{"compound": "InCu₃Se₄", "space_group": "No. 121", "method": "PBEsol", "E_form [eV per atom]": -0.27}